Formula	Symmetry	Case	Theory	Remark	net spin moment [μ_B/atom]
Co3Pt4Ni2(100) slab	C2/m, No. 12	film thickness 7.8 Å	DFT (PBEsol)	-	1.0
CrMnFeNi5	Immm, No. 71	-	SOGGA	doubtful	0.7